Calculated properties

Calculations on a neutral O vacancy in GdH3O3 in P63/m (28-atom cell) with DFT (r2SCAN) yield a total spin magnetic moment of the cell of 28 μ_B and a maximum spin magnetic moment on a single atom of 6.765 μ_B.
With DFT-PBEsol, we obtain for germanium-site indium (site 1 of 2) in Ge2 Hf1 O8 Zr1 in C2 (site fraction 1/4) (remark: doubtful: it relaxed to a cell whose proportions differ from the given one's by over 8%) a total spin magnetic moment of the cell of 1 μ_B and a maximum spin magnetic moment on a single atom of 0.086 μ_B.
Calculations on nitrogen on a lattice site in Si (site fraction 1/54) with DFT (r2SCAN) (remark: doubtful) yield a total spin magnetic moment of the cell of 0.249 μ_B and a maximum spin magnetic moment on a single atom of 0.017 μ_B.
With r2SCAN+D3(BJ), we obtain for iodine-site sulfur in Bi1 I1 Se1 in Pnma (site fraction 1/8) a total spin magnetic moment of the cell of 0.997 μ_B and a maximum spin magnetic moment on a single atom of 0.447 μ_B.
With DFT-PBE, we obtain for neutral selenium on the molybdenum site in Mo1 Se1 Te3 W1 in P3m1 (cell size N_atoms = 24) a total spin magnetic moment of the cell of 0.000 μ_B and a maximum spin magnetic moment on a single atom of 0.000 μ_B.
With DFT-PBEsol, we obtain for a neutral Te vacancy (site 2 of 3) in a sheet of GeSc2SeTe3 (28-atom cell) (remark: doubtful) a total spin magnetic moment of the cell of 0.414 μ_B and a maximum spin magnetic moment on a single atom of 0.039 μ_B.
Calculations on Zn substituting for Al in LaAlO3 in Imma (12.5% Zn) with PBEsol+U yield a total spin magnetic moment of the cell of 0.924 μ_B and a maximum spin magnetic moment on a single atom of 0.058 μ_B.
With DFT-PBEsol, we obtain for a neutral nitrogen monovacancy in N2 O1 Si2 in Cmc2₁ (cell size N_atoms = 30) a total spin magnetic moment of the cell of 1 μ_B and a maximum spin magnetic moment on a single atom of 0.166 μ_B.
Calculations on a neutral phosphorus monovacancy (site 1 of 2) in Ga2 N1 P1 in P3m1 (cell size N_atoms = 32) with DFT (r2SCAN) (remark: doubtful) yield a total spin magnetic moment of the cell of 0.389 μ_B and a maximum spin magnetic moment on a single atom of 0.046 μ_B.
With r2SCAN+rVV10, we obtain for lithium-site cobalt in cubic CsLiMoO₄ (site fraction 1/4) a total spin magnetic moment of the cell of 2 μ_B and a maximum spin magnetic moment on a single atom of 2.128 μ_B.
Calculations on selenium-site chlorine in VSe₂ (vanadium selenide) in P-3m1 (site fraction 1/18) with PBE+D3(BJ) (remark: doubtful) yield a total spin magnetic moment of the cell of 0.690 μ_B.
Calculations on a neutral aluminum interstitial in ScGaAl₂O₆ (scandium gallium aluminum oxide) in R3 (cell size N_atoms = 40) with RPBE (remark: doubtful) yield a total spin magnetic moment of the cell of 0.111 μ_B and a maximum spin magnetic moment on a single atom of 0.017 μ_B.
With DFT-PBEsol, we obtain for zirconium-site bismuth in Sr₂ZrTiO₆ (strontium zirconium titanium oxide) in I4/m (site fraction 1/4) (remark: doubtful) a total spin magnetic moment of the cell of 0.108 μ_B and a maximum spin magnetic moment on a single atom of 0.013 μ_B.
With DFT-PBE, we obtain for a neutral N vacancy (next to 1 Al and 3 B) in AlBN2 in R3m (28-atom cell) (remark: doubtful: the moment doesn't fit the electron count, so bands are partly filled on this k-mesh) a total spin magnetic moment of the cell of 0.530 μ_B and a maximum spin magnetic moment on a single atom of 0.044 μ_B.
Calculations on silicon-site indium in Ge2 N4 Si1 in I-42d (site fraction 1/4) with DFT (LDA) yield a total spin magnetic moment of the cell of 1 μ_B and a maximum spin magnetic moment on a single atom of 0.126 μ_B.
Calculations on lithium-site lead (site 2 of 2) in m-Li₂ZrO₃ (site fraction 1/12) with SCAN yield a total spin magnetic moment of the cell of 1 μ_B and a maximum spin magnetic moment on a single atom of 0.327 μ_B.
Calculations on Cl substituting for S (site 1 of 2) in Ga2SeS in R3m (1 in 8) with r2SCAN+D3(BJ) (remark: doubtful: the moment doesn't fit the electron count, so bands are partly filled on this k-mesh) yield a total spin magnetic moment of the cell of 0.778 μ_B and a maximum spin magnetic moment on a single atom of 0.061 μ_B.
With DFT-PBE, we obtain for gallium-site cadmium in FeCoGaAl intermetallic in P4mm (site fraction 1/8) (remark: doubtful) a total spin magnetic moment of the cell of 4.16 μ_B.
Calculations on a neutral molybdenum monovacancy in ordered Mo₀.₅W₀.₅O₃ in P4mm (cell size N_atoms = 32) with DFT-PBE yield a total spin magnetic moment of the cell of 4 μ_B.
With DFT (r2SCAN), we obtain for a neutral tin monovacancy (site 2 of 2) in ordered Sn₀.₇₅Ge₀.₂₅O₂ in Immm (cell size N_atoms = 24) a total spin magnetic moment of the cell of 4 μ_B and a maximum spin magnetic moment on a single atom of 0.695 μ_B.
With optB88-vdW, we obtain for a neutral bismuth monovacancy (site 2 of 5) in Bi5 Sb1 Te6 in P3m1 (cell size N_atoms = 36) (remark: doubtful) a total spin magnetic moment of the cell of 0.904 μ_B.
With PBE+U, we obtain for oxygen-site nitrogen (site 1 of 2) in LiMnNbO₄ (lithium manganese niobium oxide) in P4₃22 (site fraction 1/16) a total spin magnetic moment of the cell of 19 μ_B and a maximum spin magnetic moment on a single atom of 4.618 μ_B.
With DFT-PBEsol, we obtain for a neutral antimony monovacancy (site 3 of 3) in Al6 As1 P2 Sb3 in Pmm2 (cell size N_atoms = 48) (remark: doubtful: the moment doesn't fit the electron count, so bands are partly filled on this k-mesh) a total spin magnetic moment of the cell of 0.852 μ_B and a maximum spin magnetic moment on a single atom of 0.056 μ_B.
Calculations on lead-site antimony (site 3 of 3) in Pb6 Se1 Te5 in P-3m1 (site fraction 1/18) with DFT (r2SCAN) (remark: doubtful: the moment doesn't fit the electron count, so bands are partly filled on this k-mesh) yield a total spin magnetic moment of the cell of 0.590 μ_B and a maximum spin magnetic moment on a single atom of 0.087 μ_B.
Calculations on a neutral cadmium monovacancy in Cd1 S1 Se1 Zn1 in R3m (cell size N_atoms = 28) with DFT-PBEsol (remark: doubtful: the moment doesn't fit the electron count, so bands are partly filled on this k-mesh) yield a total spin magnetic moment of the cell of 0.587 μ_B and a maximum spin magnetic moment on a single atom of 0.099 μ_B.
With PW91, we obtain for a neutral zinc monovacancy in ZnO (zinc oxide) (cell size N_atoms = 36) a total spin magnetic moment of the cell of 1.932 μ_B and a maximum spin magnetic moment on a single atom of 0.285 μ_B.
Calculations on a neutral silicon monovacancy in ε-FeSi in P2₁3 (cell size N_atoms = 32) with DFT-PBEsol (remark: doubtful: the moment doesn't fit the electron count, so bands are partly filled on this k-mesh) yield a total spin magnetic moment of the cell of 4.17 μ_B and a maximum spin magnetic moment on a single atom of 0.991 μ_B.
Calculations on gallium-site cadmium in Ag₂GaAlSe₄ (silver gallium aluminum selenide) in I-4 (site fraction 1/4) with DFT (LDA) (remark: doubtful) yield a total spin magnetic moment of the cell of 0.380 μ_B and a maximum spin magnetic moment on a single atom of 0.033 μ_B.
Calculations on nitrogen-site carbon (next to 4 Al and 2 Sc) in ordered Sc₀.₆Al₀.₄N in Immm (C doping level: 10%) with DFT (LDA) (remark: doubtful) yield a total spin magnetic moment of the cell of 0.342 μ_B and a maximum spin magnetic moment on a single atom of 0.112 μ_B.
Calculations on Sb substituting for Te (site 4 of 6) in Mg2CdZn3Te6 in P3m1 (4.17% Sb) with AM05 (remark: doubtful) yield a total spin magnetic moment of the cell of 0.451 μ_B and a maximum spin magnetic moment on a single atom of 0.121 μ_B.
With DFT-PBE, we obtain for aluminum-site zinc in YAl₂N₃ (yttrium aluminum nitride) in Cmc2₁ (Zn doping level: 25%) a total spin magnetic moment of the cell of 0.958 μ_B and a maximum spin magnetic moment on a single atom of 0.094 μ_B.
With DFT (r2SCAN), we obtain for a neutral cadmium monovacancy in ordered Mg₀.₅Cd₀.₅Te in P3m1 (cell size N_atoms = 36) (remark: doubtful: the moment doesn't fit the electron count, so bands are partly filled on this k-mesh) a total spin magnetic moment of the cell of 1.63 μ_B and a maximum spin magnetic moment on a single atom of 0.181 μ_B.